{"compound": "Y2RhSb", "space_group": "P21/m", "method": "DFT (r2SCAN)", "Y 4d orbital occupancy per atom": 2.0, "mean energy of the filled yttrium 4d states measured from the Fermi level [eV]": -2.17, "Rh 4d orbital occupancy per atom": 8.5, "mean energy of the filled rhodium 4d states measured from the Fermi level [eV]": -2.20, "Sb 5s orbital occupancy per atom": 1.5, "mean energy of the filled antimony 5s states measured from the Fermi level [eV]": -9.84}
{"compound": "AsSeS", "space_group": "P21, #4", "method": "r2SCAN+rVV10", "As 4s orbital occupancy per atom": 1.8, "arsenic 4s band centre (filled states only, valence band top at zero) [eV]": -10.74, "As 4p orbital occupancy per atom": 2.8, "Se 4p orbital occupancy per atom": 4.1, "selenium 4p band centre (filled states only, valence band top at zero) [eV]": -3.07, "S 3p orbital occupancy per atom": 4.4}
{"compound": "GdSiI", "space_group": "P-3m1, #164", "method": "r2SCAN+rVV10", "g(E_F) [per eV per atom]": 0.26}
{"compound": "LaMoN2", "space_group": "P4/mmm, #123", "method": "DFT (r2SCAN)", "C11 [GPa]": 522, "C12 [GPa]": 159, "C13 [GPa]": 85.5, "C33 [GPa]": 211, "C44 [GPa]": 88.3, "C66 [GPa]": 148}
{"compound": "KCuHfF7", "space_group": "Cmcm, #63", "method": "r2SCAN+U", "magnetization M [μB per atom]": 0.00}
{"compound": "Sr2CuGe3", "space_group": "Fmmm, #69", "method": "DFT (r2SCAN)", "free-carrier plasma energy without interband screening [eV]": 1.74, "lowest of the three principal unscreened plasma energies [eV]": 1.36, "lowest volume plasmon energy E_p [eV]": 12.99, "absorptance averaged over the solar spectrum in the opaque limit [%]": 57, "daylight transmittance of a 10 nm film [%]": 26, "hyperbolic window width [eV]": 0.00}
{"compound": "Y6ZrS8", "space_group": "Fm-3m, #225", "method": "DFT (r2SCAN)", "g(E_F) [per eV per atom]": 0.43}
{"compound": "ordered Ba0.25Sr0.75", "space_group": "P2/m, #10", "method": "DFT (r2SCAN)", "avg. Bader charge (Ba) [e]": 0.36, "avg. Bader charge (Sr) [e]": -0.12}